Compound & Space group & Case & Method & Remark & Result \\
\hline
SiH3SiH2 adsorbed on Ni-terminated δ-Ni2Si(100) (axes b < a < c) precovered with 22.9 Ni per nm² & - & 1.05 nm² cell & rev-vdW-DF2 & a pose with a barely broken bond is lower; an adsorbed state may be short-lived & net Bader charge on the adsorbate 0.22 e; work function change on adsorption -0.13 eV; highest harmonic wavenumber of the adsorbate 2127 cm-1 \\
hydroxylated α-Al$_{2}$O$_{3}$(0001) (15.3 bridging OH/nm²) & - & band of the O-H stretch of hydrogen-bonded OH bonded to two Al and Ti (the higher in wavenumber of 2 such; one mode per cell) at the reacting site after the step O-SiMe3* + TiCl4 → O-TiCl3* + SiMe3Cl (earlier: SiMe3(NMe2) binds at O-H and loses NMe2 as HNMe2), computational cell 1.4 nm² in area & PBEsol & the product may have lower forms & mean length of the stretching bonds 0.996 Å \\
beta-Si$_{3}$N$_{4}$ & - & vanadium-on-silicon substitution, charge 0, spin 1/2, about Cs symmetry, nucleus: Si with 4 N at 1.71 to 1.74 Å, 3.01 Å from the atom with the most spin & HSE06 & the isotropic part lacks core polarization & isotropic ²⁹Si hyperfine coupling a -24.4 MHz; axial ²⁹Si hyperfine coupling b (A∥ = a + 2b) -1.60 MHz \\
gas-phase reaction HfCl$_{2}$F$_{2}$ + HF → HfClF$_{3}$ + HCl & - & - & PW6B95-D3(BJ)//ωB97X-D3(BJ) & the same calculation in ωB97M-V missed its lab check on activation energies & activation enthalpy at 298 K (from separated reactants, singlet path) -6.8 kJ/mol \\
amorphous In-Ga-Zn-O (In:Ga:Zn = 2:3:1) & - & O atom (neighbours Ga at 1.87 Å (which has 4 O), Ga at 1.88 Å (4 O), In at 2.09 Å (4 O); 3.1 Å from the defect) at an O vacancy holding one H (charge +1; as H on metal; the missing O was bonded to 2 In and 2 Ga; nearest metals Ga at 1.9 Å, Ga at 2.4 Å, In at 2.4 Å, In at 2.8 Å and In at 3.4 Å) & HSE06 ΔSCF on r2SCAN geometries & not checked against measurements; a learned potential made the glass; without the cell's charged background, about 0.2 eV higher per unit of positive charge & core-level O 1s binding-energy shift (relative to its element's mean in the defect-free film) 0.47 eV \\
dissociation of adsorbed NbCl$_{5}$ into adsorbed NbCl$_{4}$ and adsorbed Cl on the Si-terminated (10$\bar{1}$2) surface of NbSi$_{2}$ precovered with 7.8 Cl per nm² & - & slab area 1.53 × 10⁻¹⁴ cm² per cell & harmonic transition-state theory on rev-vdW-DF2 & this method missed its lab check on clean surfaces' barriers; the surface itself rearranges; the layer has a lower arrangement that the search missed; the saddle has no imaginary mode on a rigid slab; the layer rearranges into a higher form than its reference, and a lower one may exist; may be too fast, as any rise to the separated fragments isn't counted & log10 of the forward rate constant in s⁻¹ (200 °C) -15.0; log10 of the forward rate constant in s⁻¹ (300 °C) -10.7; log10 of the forward rate constant in s⁻¹ (400 °C) -7.6 \\
Si(100)-(2×1)-H phase with all dimers doubly occupied as H–Si–Si–H & - & band of the scissor of CH2 bonded to C and N (mixed with the antisymmetric deformation of CH3 bonded to C; 3 modes per cell) at the reacting site after the step Si-H* + Hf(NEt2)4 → Si-Hf(NEt2)3* + HNEt2, computational cell 1.2 nm² in area & PBEsol & not checked against measurements; the product may have lower forms; rough, from few k-points & infrared intensity (per cell, summed over both in-plane directions) 9.4 km/mol \\
the reaction SiH2Cl2* → SiHCl2* + H* on Si-terminated PtSi(011) (axes b < a < c) precovered with 5.1 F per nm² & - & 1.58 nm² cell & rev-vdW-DF2 & this method missed its lab check on clean surfaces' barriers & activation barrier from the adsorbed reactant 0.48 eV; reverse activation barrier from the separately adsorbed products 0.51 eV \\
vacant oxygen site near the boundary between (11$\bar{2}$0)-oriented ZnO and its amorphous Al$_{2}$O$_{3}$ overlayer & - & in ZnO, 5.6 Å from interface 2, bonded to 4 Zn atoms & HISS & one site in one model; the same calculation in HSE06 missed its lab check & transition level above valence band of ZnO (+2/0) 2.25 eV \\
pristine copper (111) substrate & - & C atom (bonded to 3 H and In; one of 2 alike) of intact adsorbed (3-dimethylaminopropyl)dimethylindium, areal coverage of 1.14 per square nanometer & RPBE ΔSCF on r2SCAN+rVV10 geometries & its lab check passed, but had no case like this; partly dissociated, with a bond stretched by over 18%; at best metastable, as a reacted form is lower & core-level C 1s binding energy (from the Fermi level, calibrated to one measured line) 282.79 eV \\
diffusion of the interstitial N along the coincidence interface of C54 TiSi2(001) with bcc Ta(110) & - & matched at 6:15 surface cells, rotated by 10.7°, Ta strained by 1.6% and 0.2%, with a the shortest axis and c the longest & RPBE & the same calculation in r2SCAN missed its lab check; an idealized interface; the defect probably lies lower away from the interface & migration barrier (along [110]) 1.71 eV; migration barrier (in the plane, perpendicular to [110]) 1.71 eV; migration barrier in the easiest direction minus the bulk's 0.89 eV; migration barrier in the easiest direction minus the bulk's, plus the segregation energy -2.22 eV \\
hydroxylated m-HfO$_{2}$(001) at a bridging OH coverage of 7.6 nm⁻² & - & F atom (in C4HF6; bonded to C; F-C 1.36 Å; one of 3 alike) of reacted hexafluorobutadiene (turned into C4HF6 (with H from the slab, on Hf and O)), areal coverage of 0.95 per square nanometer & HSE06 ΔSCF on r2SCAN+rVV10 geometries & its lab check passed, but had no case like this; other products may be lower & core-level F 1s binding energy (from the vacuum level of the adsorbate-free surface, calibrated to one measured line) 692.77 eV \\
α-cristobalite SiO2(101) with 4.9 single silanols per nm² & - & gain peak (mostly the symmetric N-C stretch of CH3 bonded to N) in the infrared difference spectrum (after less before, reacting groups only, field normal to the surface, 20 cm-1 line width) of the step Mg-O-H* + Hf(NMe2)4 → Mg-O-Hf(NMe2)3* + HNMe2 (earlier: MgCp2 binds at O-H and loses Cp as CpH, then H2O replaces the grafted group's Cp with OH, releasing CpH), 1.6 nm² cell & r2SCAN+rVV10 & such values missed their lab check in r2SCAN+rVV10; other bonds also changed, which the equation doesn't show; the product may have lower forms & harmonic wavenumber 964 cm-1 \\
BAs & F-43m & Zn on B's site at the coherent twin boundary on (111), a rotation twin, charge -1, relative to its site in the bulk on the polar fault's lower-energy side & r2SCAN (VASP) & not checked against measurements; uncertain by about 0.005 eV from the potential step across the fault & site energy (1.1 Å from the fault's middle towards the anion face, in hexagonal stacking) -0.092 eV; site energy (1.7 Å from the fault's middle towards the cation face, in cubic stacking) -0.067 eV; site energy (3.8 Å from the fault's middle towards the anion face, in cubic stacking) 0.048 eV; site energy (4.5 Å from the fault's middle towards the cation face, in cubic stacking) 0.009 eV; site energy (6.6 Å from the fault's middle towards the anion face, in cubic stacking) 0.027 eV \\
zinc-blende GaSb & F$\bar{4}$3m & fluorine-on-antimony substitution ($\mathrm{F_{Sb}}$), charge-neutral defect, F relaxed from the lattice site to an interstitial-like position next to a vacancy & PBEsol (partly with r2SCAN force constants) + T-matrix & not checked against measurements; from a small supercell, whose images affect the defect strongly; the host's gap nearly or wholly closes in this functional; sensitive to a small gap between the defect's levels & lowest resonant phonon-scattering frequency (sharp or broad, from the scattering phase shifts) 1.1 THz \\
a-InGaZnO$_{4}$ at a low density of 5.24 g/cm³ & - & Zn atom (neighbours O at 1.94, 1.98, 2.00 and 2.09 Å; nearest metal Zn at 3.26 Å; 4.59 Å from the defect) at an O vacancy holding one H (charge 0; as H on metal; the missing O was bonded to 2 Ga and 1 Zn; nearest metals Ga at 2.1 Å, Ga at 2.5 Å, Zn at 2.7 Å, Ga at 3.4 Å and In at 3.4 Å) & HSE06 on r2SCAN geometries & not checked against measurements; a learned potential made the glass; the isotropic part lacks core polarization; this form is never the stable one in HSE06 & isotropic ⁶⁷Zn hyperfine coupling 14.9 MHz; principal ⁶⁷Zn hyperfine value (smallest in size) 14.1 MHz; principal ⁶⁷Zn hyperfine value (middle in size) 14.2 MHz; principal ⁶⁷Zn hyperfine value (largest in size) 16.6 MHz \\
an extra Ti atom in amorphous Ta4N5 & - & relaxed from the largest voids, mean over sites & r2SCAN & not checked against measurements; a learned potential made the glass; an estimate, as the glass settled further at some sites & solution energy (against bulk Ti) -1.48 eV \\
pristine platinum (111) substrate & - & surface Pt atom (bonded to 9 Pt, and to F of the adsorbate; level with the adsorbate-free surface's top heavy atom; one of 2 alike) beside reacted ClF3 (split into ClF (on Pt) and 2 × F (on Pt)), areal coverage of 0.94 per square nanometer & r2SCAN+rVV10 & other products may be lower & shortest bond length Pt-Pt 2.73 Å; longest bond length Pt-Pt 2.87 Å; bond length Pt-F (to the adsorbate) 2.03 Å \\
aqueous cleavage of the Si-O bond of Si(C(CH$_{3}$)$_{3}$)(OH)$_{2}$-OSiH$_{3}$ (a cluster model of a low-k film or a silane's monolayer) by H$_{3}$PO$_{4}$ & - & associative attack at 1 molar etchant, with 3 more water molecules included explicitly & ωB97M-V/SMD//B3LYP-D4 & this method missed its lab check & Gibbs energy of the reactant complex relative to the separated reactants (25 °C) 18.0 kJ/mol; Gibbs energy of the first transition state relative to the separated reactants (Si-O forms and H transfer, 25 °C) 86.7 kJ/mol; Gibbs energy of the first intermediate relative to the separated reactants (adduct, 25 °C) 63.1 kJ/mol; Gibbs energy of the second intermediate relative to the separated reactants (adduct, 25 °C) 100.6 kJ/mol; Gibbs energy of the third intermediate relative to the separated reactants (adduct, 25 °C) 88.3 kJ/mol; Gibbs energy of the fourth transition state relative to the separated reactants (Si-O breaks, 25 °C) 88.4 kJ/mol \\
NbAl3 & I4/mmm & Mn on Nb's site & r2SCAN & - & Bader charge of Mn -0.44 e; magnetic moment of Mn 2.85 μB; relaxation volume -3.9 Å³; shortest Mn-Al distance 2.65 Å \\
cleavage of hydrogen from surface-bound NH$_{3}$, with NH$_{2}$ and H both staying adsorbed, on Ni$_{2}$Al$_{3}$(10$\bar{1}$1) terminated by aluminum & - & - & optB88-vdW//rev-vdW-DF2 & not checked against measurements & reaction energy (each species adsorbed separately) -1.04 eV \\
In substituting for one Mo atom at a depth of 0.7 Å in Mo(111) & - & - & rev-vdW-DF2 & this method missed its lab check on pure metals & substitution energy (In taken from gaseous InH3 minus 3/2 H2, Mo returned to solid Mo) -2.21 eV; segregation energy (from the like site 5.2 Å deep, negative if this site is favored) -1.57 eV \\
Ru & P6$_{3}$/mmc & Al on one Ru site paired with Cl displaced from the center of a second, vacant Ru site, 3.15 Å pair in a 96-site cell, parent sites 2.65 Å apart, no host atom common to both first shells, Cl–Ru coordination number 4 & r2SCAN & - & shortest Cl-Ru distance 2.35 Å; displacement of Cl off the lattice site 0.52 Å \\
amorphous In-Ga-Zn oxide (In:Ga:Zn = 1:2:1) & - & Ga atom (bonded to 4 O at 1.82 to 1.88 Å) (the lower in coupling of 2 such), defect-free, quenched sample 8 & HSE06 on r2SCAN geometries & such values missed their lab check; a learned potential made the glass & quadrupole coupling C_Q of ⁷¹Ga 13.8 MHz \\
cubic Y2O3 & Ia-3 & interstitial Ni, in the lowest form on its migration path & HSE06 & not checked against measurements & relaxation volume (charge +2, Fermi level at the valence band top) 5.8 Å³; relaxation volume (charge +2, Fermi level at the conduction band bottom) 15.1 Å³ \\
a shorted capacitor of wurtzite Al0.67Sc0.33N (0001) between Pt(111) electrodes & - & 8 cation planes thick, ordered alloy with zigzag chains of the rarer cation, fcc Pt strained to fit the film, abrupt single-domain model, with Ti in place of the metal of the electrode's first plane at its top interface, polarized away from the top interface & PBEsol on r2SCAN+rVV10 geometries & the same calculation in HSE06 missed its lab check; an electrode reconstructed & electron barrier (interface that the polarization points away from) 0.42 eV; electron barrier (interface that the polarization points toward) 1.95 eV; hole barrier (interface that the polarization points away from) 2.51 eV; hole barrier (interface that the polarization points toward) 0.98 eV \\
4H-SiC & - & magnesium–carbon complex ($\mathrm{Mg_{Si}}$–$\mathrm{C_{i}}$), 4H polytype, charge +1, spin 1/2, on the quasi-cubic site of Si, about Cs symmetry, nucleus: Si with 4 C at 1.87 to 1.88 Å, 2.52 Å from the atom with the most spin, mean of 2 alike & HSE06 & the isotropic part lacks core polarization & isotropic ²⁹Si hyperfine coupling a -43.8 MHz; axial ²⁹Si hyperfine coupling b (A∥ = a + 2b) -1.92 MHz \\
amorphous Ga-Zn oxide (Ga:Zn = 5:1) & - & Ga atom (bonded to 4 O; 2.92 Å from the defect) at an O vacancy holding one H (charge +1; as H on metal; the missing O was bonded to 3 Ga; nearest metals Ga at 1.7 Å, Ga at 2.3 Å, Ga at 2.5 Å, Ga at 2.9 Å and Ga at 3.3 Å) & LAK on r2SCAN geometries & such values missed their lab check; a learned potential made the glass & quadrupole coupling C_Q of ⁷¹Ga 25.6 MHz \\
Si(CH$_{3}$)F$_{2}$–OSiH$_{3}$ + H$_{3}$PO$_{4}$ (aqueous Si–O cleavage, low-k organosilicate cluster model) & - & associative attack at 1 molar etchant, with 3 more water molecules included explicitly & r2SCAN-D4/SMD//B3LYP-D4 & this method missed its lab check & Gibbs energy barrier at 25 °C (largest rise from the reactants or any minimum reached first) 57.7 kJ/mol; log10 of the Eyring rate per bond in s⁻¹ (25 °C, 1 mol/L of etchant) 2.7 \\
a 6-layer stack of WSe2 in AbA CaC BcB CaC AbA BcB stacking & - & sites lettered from the bottom, anions in capitals & LDA & not checked against measurements; the LDA lacks long-range dispersion & interlayer binding energy (per interface) 12.44 meV/Å² \\
amorphous In-Ga oxide (In:Ga = 1:1) & - & O atom (bonded to 2 In and 1 Ga; 3.65 Å from the defect) at interstitial H (charge +1; as a hydroxyl; nearest metals Ga at 2.3 Å, Ga at 2.4 Å, Ga at 2.7 Å, Ga at 2.8 Å and In at 2.9 Å) & r2SCAN & such values missed their lab check; a learned potential made the glass & quadrupole coupling C_Q of ¹⁷O 3.85 MHz; field-gradient asymmetry η 0.47 \\
amorphous Ga-Zn oxide (Ga:Zn = 2:1) & - & O atom (bonded to 1 Ga and 2 Zn; 3.95 Å from the defect) at interstitial H (charge +1; as a hydroxyl; nearest metals Ga at 2.3 Å, Zn at 2.6 Å, Zn at 2.6 Å, Ga at 3.1 Å and Zn at 3.1 Å) & HSE06 on r2SCAN geometries & such values missed their lab check; a learned potential made the glass & quadrupole coupling C_Q of ¹⁷O 6.29 MHz \\